Ti₂NbN₃ (001) surface (I4/mmm, no. 139), film 19.2 angstroms in thickness by r2SCAN+rVV10 -> workfunction 3.2 eV
Cu3Au-type TiZn₃ (111) surface, film 17.8 angstroms in thickness by RPBE -> workfunction 3.0 eV
BaLu2Zr (P-6m2), (11-20) surface, 3.5 Å film by PBEsol -> workfunction 2.7 eV
FePtSi₄ (112̄0) surface (R3̄m, no. 166), film 7.6 angstroms in thickness by PBEsol (remark: doubtful) -> workfunction 4.9 eV
Ni, (001) surface slab, with a thickness of about 9 Å by PBE -> workfunction 4.9 eV
NiAl, (11-20) film, about 8 Å thick ({110} on the underlying cubic axes), with In for the outermost Al by r2SCAN -> workfunction 4.3 eV
face-centered cubic Ti (110) surface, film 22.9 angstroms in thickness by optB88-vdW -> workfunction 3.6 eV [measured: Ti (P63/mmc): work function = 4.33 eV (clean surface in vacuum)]
TaNbC₂ (110) surface (P4/mmm, no. 123), film 8.9 angstroms in thickness by r2SCAN -> workfunction 3.4 eV
HfMoN₂ (112̄0) surface (P6̄m2, no. 187), film 9.1 angstroms in thickness by PBE -> workfunction 2.9 eV
ZrTiSi₄ (010) surface (Amm2, no. 38), film 7.2 angstroms in thickness by PBEsol -> workfunction 4.4 eV
LaBi₃ (111) surface (Pm3̄m, no. 221), film 8.7 angstroms in thickness by vdW-DF2 -> workfunction 4.0 eV
TlAuP₂ (112̄0) surface (R3m, no. 160), film 8.1 angstroms in thickness by PBE+D3 -> workfunction 5.2 eV